Mobile electrons in copper zinc oxide (Cu2ZnO4) in I4_1/amd was studied in HSE06 + spin-orbit coupling, where its Seebeck coefficient at 600 K (doping 1e+18 per cm³) equals -752 μV/K, its Seebeck coefficient at 600 K (doping 1e+19 per cm³) equals -554 μV/K, its Seebeck coefficient at 600 K (doping 1e+20 per cm³) equals -356 μV/K and its Seebeck coefficient at 600 K (doping 1e+21 per cm³) equals -164 μV/K.

Within HSE06 + spin-orbit coupling, mobile electrons in GeHf3O8 in P-43m is found to have a Seebeck coefficient at 600 K (doping 1e+18 per cm³) of -701 μV/K, a Seebeck coefficient at 600 K (doping 1e+19 per cm³) of -502 μV/K, a Seebeck coefficient at 600 K (doping 1e+20 per cm³) of -307 μV/K and a Seebeck coefficient at 600 K (doping 1e+21 per cm³) of -131 μV/K.

Free holes in calcium gallium oxide (Ca2Ga2O5) in Ima2 was studied in r²SCAN + spin-orbit coupling, where its Seebeck coefficient at 600 K (doping 1e+18 per cm³) equals 668 μV/K, its Seebeck coefficient at 600 K (doping 1e+19 per cm³) equals 470 μV/K, its Seebeck coefficient at 600 K (doping 1e+20 per cm³) equals 272 μV/K and its Seebeck coefficient at 600 K (doping 1e+21 per cm³) equals 85 μV/K.

Within HSE06 + spin-orbit coupling, mobile electrons in calcium rhodium silicide (CaRh2Si2) in I4/mmm is found to have a Seebeck coefficient at 600 K (doping 1e+18 per cm³) of 2 μV/K, a Seebeck coefficient at 600 K (doping 1e+19 per cm³) of 2 μV/K, a Seebeck coefficient at 600 K (doping 1e+20 per cm³) of 2 μV/K and a Seebeck coefficient at 600 K (doping 1e+21 per cm³) of 3 μV/K.

Within r²SCAN + spin-orbit coupling, mobile electrons in Ca2GeMg2Si in P4mm (remark: The undoped crystal's own electrons and holes change the coefficient by 10 μV/K or more up to 10¹⁸ per cm³ at 300 K, up to 10¹⁹ at 600 K and up to 10²⁰ at 900 K, and the second set's often at heavier doping and lower temperature too. Those values, of which some even have their sign reversed, hang on the gap, and on giving electrons and holes the same relaxation time. r2SCAN usually makes a gap too narrow. HSE06 gives these bands a gap of 0.45 eV) is found to have a Seebeck coefficient at 600 K (doping 1e+18 per cm³) of 31 μV/K, a Seebeck coefficient at 600 K (doping 1e+19 per cm³) of -157 μV/K, a Seebeck coefficient at 600 K (doping 1e+20 per cm³) of -232 μV/K and a Seebeck coefficient at 600 K (doping 1e+21 per cm³) of -95 μV/K.

Within r²SCAN + spin-orbit coupling, mobile electrons in As4Se7Sn in P-3m1 (remark: The undoped crystal's own electrons and holes change the coefficient by 10 μV/K or more up to 10¹⁹ per cm³ at 600 K and up to 10¹⁹ at 900 K, and the second set's often at heavier doping and lower temperature too. Those values hang on the gap, and on giving electrons and holes the same relaxation time. r2SCAN usually makes a gap too narrow. HSE06 gives these bands a gap of 0.42 eV) is found to have a Seebeck coefficient at 600 K (doping 1e+18 per cm³) of -121 μV/K, a Seebeck coefficient at 600 K (doping 1e+19 per cm³) of -193 μV/K, a Seebeck coefficient at 600 K (doping 1e+20 per cm³) of -105 μV/K and a Seebeck coefficient at 600 K (doping 1e+21 per cm³) of -102 μV/K.

Holes in zircon-type ScAsO4 in I41/amd was studied in HSE06 + spin-orbit coupling, where its Seebeck coefficient at 600 K (doping 1e+18 per cm³) equals 808 μV/K, its Seebeck coefficient at 600 K (doping 1e+19 per cm³) equals 610 μV/K, its Seebeck coefficient at 600 K (doping 1e+20 per cm³) equals 413 μV/K and its Seebeck coefficient at 600 K (doping 1e+21 per cm³) equals 224 μV/K.

Free holes in ordered Hg0.5Cd0.5S in P-4m2 was studied in HSE06 + spin-orbit coupling, where its Seebeck coefficient at 600 K (doping 1e+18 per cm³) equals 670 μV/K, its Seebeck coefficient at 600 K (doping 1e+19 per cm³) equals 472 μV/K, its Seebeck coefficient at 600 K (doping 1e+20 per cm³) equals 278 μV/K and its Seebeck coefficient at 600 K (doping 1e+21 per cm³) equals 109 μV/K.

Within r²SCAN + spin-orbit coupling, holes in pyrite-type GeN2 in Pa-3 is found to have a Seebeck coefficient at 600 K (doping 1e+18 per cm³) of 670 μV/K, a Seebeck coefficient at 600 K (doping 1e+19 per cm³) of 471 μV/K, a Seebeck coefficient at 600 K (doping 1e+20 per cm³) of 276 μV/K and a Seebeck coefficient at 600 K (doping 1e+21 per cm³) of 103 μV/K.

Mobile electrons in bismuth molybdenum oxide (Bi14Mo5O36) in C2 was studied in HSE, where its Seebeck coefficient at 600 K (doping 1e+18 per cm³) equals -685 μV/K, its Seebeck coefficient at 600 K (doping 1e+19 per cm³) equals -486 μV/K, its Seebeck coefficient at 600 K (doping 1e+20 per cm³) equals -288 μV/K and its Seebeck coefficient at 600 K (doping 1e+21 per cm³) equals -93 μV/K.

Within HSE06 + spin-orbit coupling, mobile electrons in barium hafnium nitride (BaHfN2) in P4/nmm is found to have a Seebeck coefficient at 600 K (doping 1e+18 per cm³) of -522 μV/K, a Seebeck coefficient at 600 K (doping 1e+19 per cm³) of -324 μV/K, a Seebeck coefficient at 600 K (doping 1e+20 per cm³) of -136 μV/K and a Seebeck coefficient at 600 K (doping 1e+21 per cm³) of -57 μV/K.

Within HSE06 + spin-orbit coupling, mobile electrons in β-BIBO (remark: The electrons are so heavy that they may hop rather than move in bands, which the calculation assumes) is found to have a Seebeck coefficient at 600 K (doping 1e+18 per cm³) of -780 μV/K, a Seebeck coefficient at 600 K (doping 1e+19 per cm³) of -582 μV/K, a Seebeck coefficient at 600 K (doping 1e+20 per cm³) of -383 μV/K and a Seebeck coefficient at 600 K (doping 1e+21 per cm³) of -178 μV/K.

Within HSE06 + spin-orbit coupling, mobile electrons in strontium yttrium copper telluride (SrYCuTe3) in Cmcm is found to have a Seebeck coefficient at 600 K (doping 1e+18 per cm³) of -510 μV/K, a Seebeck coefficient at 600 K (doping 1e+19 per cm³) of -314 μV/K and a Seebeck coefficient at 600 K (doping 1e+20 per cm³) of -136 μV/K.

Within HSE06 + spin-orbit coupling, electrons in BiGa2O2(AsO4) in C2/c is found to have a Seebeck coefficient at 600 K (doping 1e+18 per cm³) of -522 μV/K, a Seebeck coefficient at 600 K (doping 1e+19 per cm³) of -326 μV/K, a Seebeck coefficient at 600 K (doping 1e+20 per cm³) of -146 μV/K and a Seebeck coefficient at 600 K (doping 1e+21 per cm³) of -35 μV/K.

Within HSE06 + spin-orbit coupling, electrons in ilmenite-type LiNbO3 in R-3 is found to have a Seebeck coefficient at 600 K (doping 1e+18 per cm³) of -843 μV/K, a Seebeck coefficient at 600 K (doping 1e+19 per cm³) of -645 μV/K, a Seebeck coefficient at 600 K (doping 1e+20 per cm³) of -446 μV/K and a Seebeck coefficient at 600 K (doping 1e+21 per cm³) of -247 μV/K.

Free holes in half-Heusler HfIrSb was studied in HSE06 + spin-orbit coupling, where its Seebeck coefficient at 600 K (doping 1e+18 per cm³) equals 580 μV/K, its Seebeck coefficient at 600 K (doping 1e+19 per cm³) equals 383 μV/K, its Seebeck coefficient at 600 K (doping 1e+20 per cm³) equals 198 μV/K and its Seebeck coefficient at 600 K (doping 1e+21 per cm³) equals 77 μV/K.